Calculated properties

HSE06 hybrid DFT run on bixbyite In2O3, C_O, net magnetization 0 μB (q = +6), 1 μB (q = +5) (remark: it has rearranged away from the named sites; one charge is never the lowest (negative U); an unsure charge correction; from an extrapolated curve; such barriers missed their lab check, and real ones can be far lower) finished: classical electron trapping barrier from configuration-coordinate potential energy curves, defect charge +6 before capture = 0.22 eV, electron capture barrier from Marcus theory (initial charge state +6) = 0.16 eV